Calculated properties

With DFT (r2SCAN), we obtain for RbSnCl3 (P21/m) a formation energy of -1.63 eV per atom.
Calculations on Rh₅Ti₂Si (Pbam) with rev-vdW-DF2 (remark: doubtful: it includes the strain energy of another functional's geometry) yield a formation energy of -0.87 eV per atom.
With DFT (r2SCAN), we obtain for Al₆NiCu₅ (P2/m) a formation energy of -0.29 eV per atom.
Calculations on Sc2Pd2Sn (P4/mbm) with DFT (r2SCAN) yield a formation energy of -0.92 eV per atom.